Calculated properties

At the GGA-PBEsol level, HfSnO₄ (Cmmm) ((010) biaxial strain, ε = +0.8%) shows a maximum first-shell Sn–neighbour separation r_max of 2.094 Å and a strain component in the direction normal to (010) of -0.250 %. At the PET-OMAD-S (machine-learned potential) level, ordered Ge₀.₇Si₀.₃ (R3m) (uniaxial strain ∥ [112̄0]: -1%) shows an E_strain of 0.827 meV atom⁻¹ and a uniaxial stress (tension positive) of -1.181 GPa. At the MACE-MPA-0 (machine-learned potential) level, HfZrTiSiO₈ (I4̄m2) ((110) biaxial strain, ε = +1%) shows an E_strain of 2.039 meV atom⁻¹ and a direction-averaged in-plane stress σip (positive for tension) of 2.736 GPa. According to GGA-PBE, CuPt-type In₀.₅Ga₀.₅As (under biaxial strain of +3.6% in the (0001) plane, other dimensions fixed) (remark: doubtful: the gap is so narrow that the bands may be crossed or inverted) has a computed VBM–CBM gap of 0.04 eV. As measured, unstrained In0.5Ga0.5As (alloy, F-43m) has a band gap of 0.81 eV. According to r²SCAN, Cd₅ZnS₅Se (P2) (under uniaxial strain of +3% in the [001] direction, other dimensions fixed) has an electron effective mass m* of 0.14 mₑ. According to MACE-MPA-0+D3(BJ) (machine-learned potential), GeSSe (P3m1) has a volume per atom of 21.0 Å^3/atom. According to r²SCAN, AuInGa4Se8 (F-43m) (remark: doubtful: it includes the strain energy of another functional's geometry) has a ΔEf of -0.49 eV/atom. According to PET-OMat-S (machine-learned potential), Cu3VO4 (I-42m) has a volume per atom of 12.0 Å^3/atom. According to PBE+D3, Ga3PAsSb (P3m1) has a ΔEf of -0.29 eV/atom. At the GGA-PBEsol level, HgInS2 (P63/mmc) shows a volume per atom of 21.0 Å^3/atom. According to GGA-PBEsol, Pb2TeS (R-3m) (+2% uniaxial strain along [11-20]) has a mean ε_trans of -0.660 %. At the PET-OMat-S+D3(BJ) (machine-learned potential) level, monoclinic indium(II) selenide (at 1.5 GPa) (remark: doubtful; without LO-TO splitting) shows a highest Γ-point phonon frequency of 214 cm⁻¹. Experiment gives InSe (γ (3R), R3m) at ambient pressure a highest zone-centre phonon of 225 cm⁻¹ (single crystal, A1 nonpolar mode, Raman scattering). According to HSE06@PBE, ordered ZnS₀.₅Se₀.₅ (P4̄m2) ((001) biaxial strain, ε = +1%) has a computed Eg (direct) of 2.491 eV. At the MACE-MPA-0 (machine-learned potential) level, Cr3ReSi4 (R3) shows a ΔEf of -0.34 eV/atom. According to GGA-PBEsol, EuZn₂Ge₂ (P4/nmm) ((110) biaxial strain, ε = +1.5%) has a volume per atom of 19.3 Å^3/atom. At the LDA level, Hf₃GeO₈ (P4̄m2) shows a volume per atom of 10.4 Å^3/atom. At the r²SCAN level, Li₂O₃ (Pn3̄m) (lattice fixed to that of Ag₂O₃) shows an average distance from each atom to its closest neighbor of 2.175 Å and an average distance from the Li site to its 6 nearest neighbors of 2.175 Å. At the GGA-PBE level, Sn₃P₄ (P6₃/m) shows a volume per atom of 30.3 Å^3/atom. According to revPBE, Ta₄RuS₈ (P3̄m1) ((0001) biaxial strain, ε = -1.5%) has a mean density of states in a window of roughly ±0.4 eV centred on EF of 0.516 states/eV per atom. At the PBEsol+D3(BJ) level, CuAlSSe (R3m) (remark: without LO-TO splitting) shows a highest Γ-point phonon frequency of 540 cm⁻¹. According to r²SCAN, KScHf₂O₆ (Amm2) has a volume per atom of 13.6 Å^3/atom. According to r2SCAN+D3(BJ), Sn4S3Te5 (Pm) has a volumetric mass density of 5.781 g/cm^3, an average distance from each atom to its closest neighbor of 2.747 Å, a lattice parameter along the a axis of 6.822 Å, a lattice parameter b of 3.943 Å, a length of lattice vector c of 12.91 Å and a β angle of the conventional unit cell of 91.28 °. According to PBEsol0, Sc₂Ge₂Se₅ (P3̄m1) has a computed Eg (direct) of 1.808 eV. According to GGA-PBEsol, WPbSi2O8 (Imm2) (at 5 GPa) has a mean density of states in a window of roughly ±0.4 eV centred on EF of 0.227 states/eV per atom. At the GGA-PBE level, RuNbO₄ (Cmmm) (uniaxial strain ∥ [100]: +3.6%) (remark: doubtful: the average over energy may be far from the value at the Fermi level itself, and can even change the other way) shows a mean density of states in a window of roughly ±0.2 eV centred on EF of 0.819 states/eV per atom. At the r²SCAN level, zinc-blende Si₀.₅Ge₀.₅ shows a volume per atom of 21.4 Å^3/atom. At the r2SCAN+rVV10 level, Y₃Sc₄N₇ (Cm) (under biaxial strain of -3% in the (001) plane, other dimensions fixed) shows a computed Eg (direct) of 0.891 eV. At the GGA-PBEsol level, RbLiClBr (R3m) shows a computed VBM–CBM gap of 4.27 eV. At the GGA-PBE level, scandium sesquioxide (P3̄m1) shows a static relative permittivity of 30.7. Experimentally, Sc2O3 (bixbyite, Ia-3) has a static permittivity of 14. At the GGA-PBEsol level, LiCSe₂ (P2₁/c) shows an electron effective mass m* of 0.61 mₑ. At the GGA-PBE level, Hf₂ZrTiO₈ (P4̄m2) ((001) biaxial strain, ε = +2.4%) shows a computed Eg (direct) of 2.426 eV. At the rigid-ion Morse (force field) level, CrFe3O6 (R3) (-2% biaxial strain in the (0001) plane) shows an E_strain of 9.990 meV atom⁻¹ and a direction-averaged in-plane stress σip (positive for tension) of -8.511 GPa.